Calculated properties

ordered Ba0.5Ca0.5CoO4 [C2], in the unit cell of BaCaIr2O8 by GGA-PBEsol => net spin moment 0.33 μB/atom